Q: What does MACE-MPA-0 (machine-learned potential) give for a neutral vacancy on the arsenic sublattice (site 4 of 4) in In2Ga3PAs4 (Cm, No. 8) (30-atom supercell, referenced to the pure elements)?
A: The defect formation energy is 2.7 eV.